First-principles data

At the transition-state theory on optB88-vdW//r²SCAN+rVV10 level, the reaction Ru(EtCp)2 → C14H17Ru* + H* (by C-H scission; Ru(EtCp)2 = bis(ethylcyclopentadienyl)ruthenium) at a full inhibitor layer of phenol (bound by phenol → C6H5O* + ½ H2; 2.5 per nm²), less one molecule per cell, on clean Ru(0001) surface (10 Pa gas pressure, 1.57 nm² cell) (remark: not checked against measurements; an unconfirmed saddle; assumes that the H is carried off; with estimated vibrations) shows a log10 of the net rate per site in s⁻¹ at 150 °C, ignoring competing reactions of 3.8, a log10 of the net rate per site in s⁻¹ at 250 °C, ignoring competing reactions of 2.9 and a log10 of the net rate per site in s⁻¹ at 350 °C, ignoring competing reactions of 2.2.